Computed values

Within rev-vdW-DF2, IrCl(CO)3 on Ir(111) with 5.8 preadsorbed CH3 per nm² (surface cell area 1.03 nm²) (remark: an adsorbed state may be short-lived) is found to have a minimum Ir(ads)-Ir(surf) bond distance of 2.71 Å, a minimum adsorbate–surface C–Ir distance of 1.98 Å, a minimum adsorbate–surface Cl–Ir distance of 2.37 Å, a longest Ir–C bond in the adsorbed species of 2.06 Å, a longest C–O bond in the adsorbed species of 1.19 Å and an iridium–chlorine bond length in the adsorbate of 2.59 Å.